* single Sb adatom at a close-packed step of Nb(110): transition-state theory on r2SCAN+rVV10 with PBEsol's prefactor (remark: this method missed its lab check on barriers; the program warned about an electronic state; the slab's magnetism may be an artefact) intralayer hop rate per path on the terrace, 25 °C 3.8e+06 s⁻¹, intralayer hop rate per path on the terrace, 100 °C 5.2e+07 s⁻¹, intralayer hop rate per path on the terrace, 250 °C 1e+09 s⁻¹, intralayer hop rate per path on the terrace, 400 °C 5.4e+09 s⁻¹
* Ta$_2$AlC [P6$_3$/mmc], tin in an interstitial position: PBEsol on r2SCAN geometries (remark: not checked against measurements; it pushes an atom of Al off its site) E$_{sol}$(Sn) vs. bulk Sn 2.61 eV
* amorphous In-Ga-Zn oxide (In:Ga:Zn = 3:2:1), O atom (bonded to 3 In and 1 Zn; to 4 In and 1 Zn without the defect; 3.22 Å from the defect) at an O vacancy holding two H (charge 0; as two H on metals; the missing O was bonded to 2 In, 1 Ga and 1 Zn; nearest metals Zn at 1.7 Å, Ga at 2.0 Å, In at 2.8 Å, In at 2.8 Å and In at 3.2 Å): HSE06 on r2SCAN geometries (remark: such values missed their lab check; a learned potential made the glass; includes a lasting rearrangement of the glass) ¹⁷O QCC (C_Q) -2.33 MHz
* CH$_3$OH* → CH$_3$O* + H* on Ru(0001) precovered with 5.9 C$_2$H$_5$/nm², lateral cell area: 1.02 nm²: RPBE//rev-vdW-DF2 activation barrier for the back reaction starting from separately adsorbed products 1.04 eV, E$_{TS}$ relative to the gas-phase reactant 1.62 eV